DFT results

omeiite (OsAs2) | r2SCAN | average LO phonon energy 32 meV
orthorhombic Cu3TaTe2S2 (space group Cmm2) | r2SCAN | average LO phonon energy 34 meV
monoclinic ThTe3 (space group P2_1/m) | r2SCAN+rVV10 and r2SCAN | average LO phonon energy 15 meV
rhombohedral AlGeSe (space group R-3m) | r2SCAN+rVV10 and r2SCAN | average LO phonon energy 40 meV
monoclinic K2NaBP2 (space group C2/m) | r2SCAN+rVV10 and r2SCAN | average LO phonon energy 26 meV
monoclinic Si(SeO3)2 (space group P2_1/c) | r2SCAN | average LO phonon energy 84 meV
β-Si3N4 (space group P6_3/m) | r2SCAN | average LO phonon energy 122 meV
cubic HoHO (space group F-43m) | r2SCAN | average LO phonon energy 87 meV
Lu2MgS4 thiospinel | r2SCAN | average LO phonon energy 40 meV
cubic SrMgNiH4 (space group P2_13) | r2SCAN | average LO phonon energy 34 meV
tetragonal NaMgAs (space group P4/nmm) | r2SCAN | average LO phonon energy 23 meV
2H-WS2 (space group P6_3/mmc) | r2SCAN+rVV10 and r2SCAN | average LO phonon energy 47 meV